DFT (PBEsol) run on MgIr2Zn6(11-20) slab (R-3m), 7.3 Å thick layer finished: work function = 4.19 eV
r2SCAN meta-GGA run on Cd2HgSeTe2 (Cm), Cl-on-Se substitution, on 1 of 6 sublattice sites finished: lattice constant a = 15.11 Å, lattice constant b = 4.610 Å, lattice constant c = 6.406 Å, mean distance from the doped site to its 4 nearest neighbours = 2.970 Å, change in volume per atom = 1.570 %
AM05 run on PdGa5 (I4/mcm), Au-on-Pd substitution, on 1 of 4 sublattice sites (remark: doubtful) finished: density of states within about 0.4 eV of the Fermi level = 0.238 states/eV per atom
PBEsol+DMFT run on α-V2O5 (Pmmn) finished: largest lasting moment of a d shell in the paramagnet = 0.000 μB, largest instantaneous moment of a d shell = 1.462 μB
LDA+SOC run on PtSeTe(0 1 0) slab (P2_1/m), 9.8 Å thick layer finished: work function = 5.11 eV
DD-RSH-CAM run on monoclinic CaGe2O5, Re-on-Ca substitution, 25% Re doping finished: calculated widest gap near the Fermi level = 2.252 eV, calculated gap between filled and empty levels = 1.748 eV, net spin moment of the cell = 3 μB
HSE06 hybrid DFT run on CdHg5SeTe5 (P1), neutral Te vacancy (site 5 of 5), supercell of 24 atoms finished: calculated widest gap near the Fermi level = 0.745 eV, calculated gap between filled and empty levels = 0.745 eV
r2SCAN meta-GGA run on Zr2RuGe2 (P4/mbm), (100) surface, 9.7 Å film finished: density of states within about 0.2 eV of the Fermi level = 0.663 states/eV per atom
HSE06 hybrid DFT run on Au4Cu3(1 0 0) slab (I4/mmm), 7.3 Å thick layer finished: calculated band gap = 0.00 eV
DFT-LDA run on In2Ga4Te3Se3 (Cm), isolated sheet, 2 layers thick finished: calculated band gap = 1.16 eV
r2SCAN meta-GGA run on Mg3LuSc2N3O3 (C2/m) finished: bulk modulus = 181 GPa
r2SCAN+rVV10 run on FePt4Ni4 (I4/mmm), (110) surface, 11.1 Å film finished: net magnetic moment = 0.91 μB per atom
DFT (PBEsol) run on MnTi2O4 (I41/amd), neutral Ti vacancy, 28-atom cell, from the pure elements finished: formation energy = 1.85 eV
HSE12 run on SrRhAs (P6_3/mmc), neutral As vacancy, supercell of 24 atoms finished: density of states within about 0.4 eV of the Fermi level = 0.552 states/eV per atom
DFT (PBEsol) run on Zr4Mn(1 0 0) slab (I4/m), 11.7 Å thick layer finished: surface energy = 2.01 J/m²
r2SCAN+rVV10 run on Mn3Fe4(1 0 1) slab (I4/mmm), 8.2 Å thick layer (remark: doubtful: the cells may differ in a second way, such as a distortion that only some of them made, so their differences needn't come from the stated change) finished: work function = 3.87 eV
HSE06 hybrid DFT run on ordered PtSe1.5Te0.5 (P2/m), isolated sheet, 1-layer slab (remark: doubtful: this k-mesh is coarse for a metal) finished: ionization potential = 5.59 eV
r2SCAN meta-GGA run on FeCoNi (P4/mmm) finished: formation energy = -0.03 eV per atom
DFT (PBEsol) run on FeCo7Pd4 (P3m1), Zn substituting for Co (site 1 of 7), 3.57% Zn finished: lattice constant a = 2.606 Å, lattice constant c = 24.76 Å, mean distance from the doped site to its 12 nearest neighbours = 2.577 Å, change in volume per atom = 0.433 %
DFT-LDA run on Mn2CoSn (F-43m), (110) surface, 6.3 Å film finished: work function = 4.47 eV
r2SCAN meta-GGA run on CoNiSi (Pnma) finished: density of states within about 0.4 eV of the Fermi level = 0.765 states/eV per atom
MS-PBEl run on Ti4Mo3 (C2/m), (110) surface, 8.0 Å film finished: work function = 3.33 eV
DFT (PBEsol) run on Sr5Ta3SbO15 (P3m1) finished: mean electron effective mass = 0.88 electron masses
HISS run on Y2AgSn (P4/mmm) finished: bulk modulus = 68 GPa
DFT (PBEsol) run on SrAgO2 (P4/mmm), neutral O vacancy, 32-atom supercell, elemental reference states finished: formation energy = 1.76 eV
DFT (PBEsol) run on GaAl5Sb6 (Pmm2) finished: median energy of the optical transitions = 3.388 eV
WC run on In2BiTe (Cmcm), (001) surface, 15.3 Å film (remark: doubtful: it includes the strain energy of another functional's geometry) finished: surface energy = 0.29 J/m²
optB88-vdW run on LiCdPSe4 (I-4), Mg-on-Li substitution, on 1 of 5 sublattice sites finished: calculated widest gap near the Fermi level = 1.848 eV, calculated gap between filled and empty levels = 0.000 eV
r2SCAN meta-GGA run on Sc3As2Te (I4/mmm) finished: lattice constant a = 3.985 Å, lattice constant c = 16.80 Å
PET-OMat-S (machine-learned potential) run on Y5CuIn4 (P4/mmm) finished: shear modulus (Hill average) = 29.23 GPa, Young's modulus (Hill average) = 75.07 GPa, elastic constant C11 = 87.81 GPa, elastic constant C12 = 36.57 GPa, elastic constant C13 = 49.31 GPa, elastic constant C33 = 75.96 GPa
r2SCAN meta-GGA run on CuSn2GaO4 (C2/m) finished: mean electron effective mass = 0.84 electron masses
r2SCAN meta-GGA run on CoAl11 (P-3m1), Pt substituting for Co, 1 in 4 finished: density of states within about 0.4 eV of the Fermi level = 0.401 states/eV per atom, spin polarisation near the Fermi level = -7.85 %, largest spin moment on one atom = 1.053 μB